| Compound | System | Theory | Shortest bond from adsorbate O to surface Ir [Å] |
|---|---|---|---|
| atomic O adsorbed on Ir(211) precovered with 1.6 hfac per nm² | 1.82 nm² cell, hfac: hexafluoroacetylacetonate | rev-vdW-DF2 | 1.91 |